{"formula": "elementary step SiClI* → SiI* + Cl* on the Si-terminated (011) surface of PtSi (axes b < a < c)", "xc": "RPBE//rev-vdW-DF2", "activation barrier from the adsorbed reactant [eV]": 0.29}
{"formula": "clean (-111)-oriented slab of monoclinic HfO2", "case": "etch step *Hf + *OH + HF(g) → *Hf-F + H2O(g) (HF turning OH into H2O; once the site has reacted with 1 HF), simulation cell with a 1.31 nm² cross-section parallel to the surface", "xc": "rev-vdW-DF2//r²SCAN+rVV10", "remark": "not checked against measurements", "adsorption energy before reaction (negative if bound) [eV]": -0.67, "reaction energy (from the separated reactants to the separated products) [eV]": -0.30, "reaction energy (from the separated reactants to the adsorbed products, before desorption) [eV]": -1.01, "desorption energy of the gaseous product [eV]": 0.71}